Calculated properties

When an O atom (bonded to 2 Ga at 1.75 to 1.78 Å) in amorphous GaZnO_x (Ga/Zn = 5/1) (quenched structure 5, no defects) is calculated with LAK on r2SCAN geometries (remark: such values missed their lab check; a learned potential made the glass), the ¹⁷O quadrupole coupling C_Q (eQV_zz/h) is 4.71 MHz.
When a complex of a F-for-O substitution and an O vacancy in HfO2 (Pca21) (charge 0, spin 1/2, on the O site with 3 Hf at a mean 2.10 Å and the O site with 4 Hf at a mean 2.18 Å, about C1 symmetry, nucleus: F with 3 Hf at 2.13 to 2.33 Å, part of the defect, 2.33 Å from the atom with the most spin) is calculated with DFT-HSE06 (remark: the electron may be partly the host's own; in a test radical the isotropic part was over 25% off the all-electron value), the isotropic ¹⁹F hyperfine coupling constant is 157 MHz and the anisotropic hf coupling A_aniso of ¹⁹F (A∥ = A_iso + 2A_aniso) is 21.1 MHz.
When the gas-phase ligand-exchange reaction SiHI2CH2CH3 + Zn(C2H5)2 → SiI2(CH2CH3)2 + ZnH(C2H5) is calculated with ωB97X-D3(BJ), the interatomic distance R(Si-C) of the newly created bond in the first product is 1.86 angstrom, the Mayer bond order of the new Si-C bond in the first product is 1.13, the Si Hirshfeld charge (first product) is 0.29 e, the length of the newly formed Zn–H bond in the second product is 1.54 angstrom, the second-product Mayer bond order for the newly created Zn–H bond is 0.94 and the partial atomic charge of zinc in the second product (Hirshfeld method) is 0.41 e.
When gaseous Te(vinyl)Cl (name: chloro(vinyl)tellurium) is calculated with binary-encounter-Bethe (BEB) theory on Hartree-Fock orbitals with an ωB97M-V threshold (remark: this method missed its lab check), the peak electron-impact TICS is 12.8 Å².
When the etch step ClF3(g) → ClF (on 1 O) + 2 F (each on 1 W) (ClF3 breaking its Cl-F bond) on bare monoclinic WO3(001) (1.08 nm² cell) is calculated with RPBE//r2SCAN+rVV10 (remark: not checked against measurements), the E(product) − E(separated reactants) is -0.11 eV.
When interstitial O near the interface of SiO2 with the ±c faces of 4H-SiC (interface 1 of SiO2 on Si-face 4H-SiC (0001), 7.2 Å into the 4H-SiC, coordinated by 1 C and 2 Si in charge state +2 and by 4 Si in charge state -2) is calculated with HISS (remark: one site in one model; its depth differs with its charge; the same calculation in HSE06 missed its lab check), the effective correlation energy U_eff at charge state +1 is 0.81 eV and the effective correlation energy U_eff at charge state 0 is 3.98 eV.
When the etch step Br2(g) → Br (held as an anion, near the surface but with no covalent bond to it) + Br (on a further Si and its neighbour Si), with the surface's Si-Si parted (the first reaction of Br2 near the Si-Si chain bond of (*Si)(*SiH)2SiBr) on (110)-oriented silicon in which every top surface atom carries one H atom (supercell cross-section 1.25 nm²) is calculated with HSE06-D3(BJ)//r2SCAN+rVV10 (remark: its k-points omit Γ, so the gap may be too wide), the theoretical initial thin-slab band gap including surface states is 2.51 eV, the vacuum-aligned HOMO level of the starting slab is -5.71 eV, the pre-reaction lowest unoccupied energy level of the slab with respect to vacuum is -3.20 eV, the theoretical band gap of the thin slab at the transition state, including surface states is 2.03 eV and the theoretical thin-slab energy gap with the products still on the surface, taking surface states into account is 1.94 eV.
We ran DD-PBE0 on HSE06 geometries on F on C's site next to vanadium (V, which isn't a vacancy) on Si's site in 4H-SiC (P63mc) (4H polytype, charge +3, spin 1/2, on the quasi-cubic site of C and the quasi-cubic site of Si, about C1 symmetry, nucleus: C with 3 Si at 1.86 to 1.89 Å and 1 V at 1.91 Å, 1.91 Å from the atom with the most spin) and found that its isotropic ¹³C hyperfine coupling constant is -13.4 MHz, its dipolar ¹³C hyperfine coupling constant T (A∥ = a_iso + 2T) is 1.63 MHz and its Voronoi spin population of the atom is -0.008 electrons.
We ran DFT-HSE06 on a B-for-In substitution in InAl3P4 (P-43m) (alloy with an ordered atomic arrangement) and found that its minimum B–P interatomic distance in charge state 0 is 2.07 angstrom and its off-center distance of the B dopant, charge state 0 is 0.02 angstrom.
When the gas-phase ligand exchange MoCp2Cl2 + AlH3 → MoHCpCl2 + AlH2Cp is calculated with PW6B95-D3(BJ)//ωB97X-D3(BJ) (remark: not checked against measurements; a lower saddle may exist), the enthalpy change from the isolated reactants to the transition state of step 1 of 2 on the S = 1 surface at 298 K is 15.1 kJ mol⁻¹.
We ran rev-vdW-DF2 on Bi_4/ZnO(10-10) (wurtzite, bare surface) (without surface reaction) (remark: the same calculation in r2SCAN+rVV10 missed its lab check) and found that its ΔE(upright or heaped − flat-lying) is 0.13 eV.
When interstitial Ar (Ar_i) diffusion in Ti2N (P42/mnm) is calculated with RPBE on rescaled r2SCAN geometries (remark: not checked against measurements; in at least one functional the barrier is too small to resolve), the classical energy barrier to three-dimensional migration (no ZPE) is 2.30 eV and the migration energy Em for three-dimensional diffusion including r2SCAN ZPE is 2.28 eV.
When C-substituted AlSb (F-43m, Al-site dopant fraction 6.25%, dopant concentration 1.1×10²¹ cm⁻³) (ordered neutral dopants, r2SCAN+rVV10 lattice parameters of the pristine host, spin-orbit coupling neglected) is calculated with HSE06 on r2SCAN geometries (remark: not checked against measurements), the VBM shift upon doping, with host-core alignment is 0.022 eV, the spectral weight PKm(k) of the valence band edge state is 94 %, the C character of the VBM is 1.2 %, the minority-minus-majority spin splitting of the valence band maximum (VBM) is 0.014 eV, the doping-induced conduction band edge shift (aligned at the host cores) is 0.015 eV and the CBM spectral weight is 85 %.
When the mean spectrum of 8 random O atoms in low-density amorphous InGaZnO4 (5.24 g/cm³) (sample 8, generated by quenching, no defect introduced, smeared by 1 eV, energy axis anchored to the peak position measured for ZnO) is calculated with r2SCAN with half a core hole (remark: such values missed their lab check; a learned potential made the glass), the O K-edge absorption onset at a cross section of 0.25 Mb is 531.77 eV, the O K-edge XAS intensity-weighted average energy (IWAE, 528–548 eV) is 538.64 eV and the X-ray energy at which the O K-edge absorption has its only peak is 537.7 eV.
We ran r2SCAN+rVV10 on one Cd atom on suspended single-layer 1H-WS2 with a vacancy cluster of one W plus its six nearest-neighbour S atoms (remark: this method missed its lab check; the empty opening is metastable) and found that its depth of the deepest binding site below the free-atom energy (positive if bound) is 4.32 eV, its energy relative to bulk Cd at its deepest site is -2.99 eV and its energy at the most stable site relative to an adatom on the pristine sheet is -4.11 eV.
When a complex of a Ga-for-Al substitution and a native N interstitial in AlN (charge +1, spin 1, about Cs symmetry, nucleus: N with 1 N at 1.27 Å, 1 Al at 1.90 Å and 1 Ga at 1.96 Å, part of the defect and with the most spin) is calculated with r2SCAN on HSE06 geometries, the ¹⁴N nuclear quadrupole coupling constant is -1.22 MHz and the Voronoi spin population of the atom is 0.837 electrons.
When the reaction Ru(dmpd)2* → Ru(dmpd)* + dmpd* on Ru(0001) precovered with 7.5 O per nm² (1.59 nm² cell, dmpd: 2,4-dimethylpentadienyl) is calculated with optB88-vdW//rev-vdW-DF2 (remark: the same calculation in rev-vdW-DF2 missed its lab check on clean surfaces' barriers; the barrier may be far too high, as the path may not begin at the reactant's lowest pose; DFT didn't follow the whole path; the saddle is mainly another motion than the bond's breaking), the ETS − EIS, with the adsorbed reactant as initial state is 0.99 eV.
When the reaction Ga(hfac)2* + F* + Hhfac(g) → Ga(hfac)3* + HF(g) at a top Ga atom (originally bonded to 3 N and 3 F) on GaN(0001), with three F for every four top Ga atoms (1.40 nm² cell) is calculated with HSE06-D3(BJ)//r2SCAN+rVV10 (remark: not checked against measurements; a state may be metastable; crowded by its periodic images; the polar slab has an unscreened field), the energy change on ligand uptake is -0.43 eV.
We ran ωB97M-V//PBE0-D3(BJ) on the gas-phase reaction MoCl4(NCMe)2 + NH3 → MoCl3(NH2)(NCMe)2 + HCl (NCMe: acetonitrile) (remark: not checked against measurements) and found that its Gibbs energy change on reaction at 500 K and 1 bar is 24 kJ mol⁻¹ and its Gibbs energy change on reaction at 700 K and 1 bar is 19 kJ mol⁻¹.
When a surface In atom (bonded to 4 O, and to O of the adsorbate; 0.9 Å below the adsorbate-free surface's top heavy atom) beside adsorbed atomic O on uncovered (111) face of In2O3 in its bixbyite form (surface coverage 0.56 nm⁻²) is calculated with r2SCAN+rVV10 (remark: a bond of the surface opens), the shortest In–O bond length is 2.11 angstrom, the largest bond length d(In–O) is 2.18 angstrom and the In(surface)-O(adsorbate) bond distance is 2.06 angstrom.
We ran HSE06 on r2SCAN geometries on an O atom (bonded to 2 In and 2 Zn; 3.66 Å from the defect) at two interstitial H from a split H2 (charge 0; as one H on metal and a hydroxyl; the metals nearest to either H are In at 1.7 Å, Zn at 2.5 Å, Ga at 2.6 Å, In at 2.6 Å and Ga at 3.0 Å) in amorphous In-Ga-Zn oxide (In:Ga:Zn = 2:1:1) (remark: such values missed their lab check; a learned potential made the glass; the structure isn't a minimum in HSE06) and found that its ¹⁷O quadrupole coupling C_Q (eQV_zz/h) is -5.10 MHz.
We ran DFT-r2SCAN on an O atom (bonded to 1 In and 2 Ga; 2.97 Å from the defect) at an O vacancy (charge 0; the missing O was bonded to 3 Ga; nearest metals Ga at 1.5 Å, Ga at 1.6 Å, Ga at 2.4 Å, In at 3.4 Å and Ga at 3.4 Å) in amorphous In-Ga oxide (In:Ga = 1:1) (remark: not checked against measurements; a learned potential made the glass; with the core hole its sign may differ) and found that its initial-state O 1s binding energy relative to the average for oxygen in the defect-free film is -0.03 eV and its initial-state O 1s core-level binding energy shift relative to the same atom in the defect-free structure is -0.13 eV.
We ran PBEsol ΔSCF on HSE06 geometries on an O atom (bonded to 3 Al at 1.79 to 1.82 Å; 2.6 Å from the defect's centre; 5.3 Å into the amorphous Al2O3 from the other interface) at an O vacancy with added N (charge 0; spin moment 1 μB; 5.2 Å into the amorphous Al2O3 from the interface) in a stack of a-Al2O3/a-InGa3Zn2O8 stack (remark: atoms' shifts narrowly missed their lab check; one small model of the interface; the mean of any spin-split line; includes a wider rearrangement of the stack) and found that its XPS binding-energy shift of O 1s from the same atom's defect-free value is -0.15 eV.
When charge-compensated Y-doped tetragonal HfO2 (P42/nmc) with Y on 12.5% of cation sites and vacancies on 3.12% of O sites (Hf28Y4O62 SQS supercell, one configuration, matched to the polar phase's (001) plane at -2% biaxial strain, own lowest-energy orientation) is calculated with DFT (LDA) (remark: the same calculation in r2SCAN+rVV10 missed its lab check; the tetragonal cell is distorted, and is tetragonal only on average), the ΔE vs. polar Pca21 film is -27.9 meV per formula unit.
We ran HISS on Ge DB with Ge_2O backbonding near the GeO2/Ge(001) interface (0.9 Å into the Ge from interface 1, total charge 0, reaction: Ge-H + NH3 → Ge-NH2 + H2) (remark: one path at one site in one model; the bonds that change differ from those named; an end point may not be fully relaxed; may include a change elsewhere in the stack; more than one step, with one saddle converged; not checked against measurements) and found that its barrier height for the reverse reaction is 2.12 eV.
We ran DFT-PBEsol on the band of the bend of OH bonded to two Al (the highest in wavenumber of 3 such; one mode per cell) at the reacting site after the step O-H* + O-Hf(OH)3* → (O)2Hf(OH)2* + H2O (earlier: HfCl4 binds at O-H and loses Cl as HCl, then H2O replaces the grafted group's Cl with OH, releasing HCl (three times)) on hydroxylated α-Al2O3(0001) (15.3 bridging OH/nm²) (supercell cross-section 1.4 nm²) (remark: such values missed their lab check in r2SCAN+rVV10; the product may have lower forms) and found that its harmonic vibrational frequency is 1005 cm-1.
When the aqueous conversion of [Cu(C6H15NO3)(H2O)]²⁺ (trigonal bipyramidal, doublet, ligand bound by 3 alcohol OH and 1 amine N, protonated at coordinated alcohol O ×3) to [Cu(C6H15NO3)(H2O)3]²⁺ (octahedral, doublet, ligand bound by 2 alcohol OH and 1 amine N, protonated at alcohol O and coordinated alcohol O ×2) (balanced by liquid water; ligand, in any protonation state: triethanolamine) is calculated with ωB97M-V/SMD//B3LYP-D4 with no outer waters (remark: not checked against measurements; a structure keeps a stray imaginary mode), the standard ΔG at 25 °C is 18.8 kJ mol⁻¹.
When reacted SiH2(NEt2)2 (split into C8H21N2Si (on W) and H (on W)) on bare W(110) (coverage 0.67 per nm²) is calculated with r2SCAN on r2SCAN+rVV10 geometries (remark: other products may be lower), the work function after adsorption is 3.69 eV.
When O at an interstitial site in AlSb (q = -2) is calculated with r2SCAN + T-matrix (remark: not checked against measurements; the defect's scattering is probably a little low; a charged defect's resonance can depend on the cell's size), the first (lowest) phonon-scattering resonance frequency, from phase shifts, whether sharp or broad is 3.0 THz.
We ran harmonic transition-state theory on rev-vdW-DF2 on the reaction Ir(EtCp)(cod)* → Ir(cyclo[CCH2CH2CHCHCH2CH2CH])(EtCp)* + H* on Ir(111) precovered with 3.7 CO per nm² (1.61 nm² cell, cod: 1,5-cyclooctadiene) (remark: this method missed its lab check on clean surfaces' barriers; any barrier to entering the layer is left out; may be too fast, as any rise to the separated fragments isn't counted) and found that its log10 of the reactive sticking coefficient at 300 °C, neglecting site blocking by the layer is 0.0.
We ran DFT-r2SCAN on an In-for-Ta substitution in Ta2AlC (P63/mmc) and found that its In magnetic moment is 0 Bohr magnetons, its Ω_rel is 5.3 Å3, its closest In-C contact is 2.57 angstrom, its closest In-Al contact is 2.70 angstrom and its closest In-Ta contact is 3.09 angstrom.
We ran DFT-r2SCAN on polar orthorhombic (Pca21) ZrO2 with Mg on 6.25% of the cation sites and W on 6.25% of the cation sites (fully relaxed, single Zr28Mg2W2O64 SQS) (remark: not checked against measurements) and found that its a-axis lattice constant is 5.280 angstrom, its lattice parameter b is 5.047 angstrom and its unit-cell parameter c is 5.083 angstrom.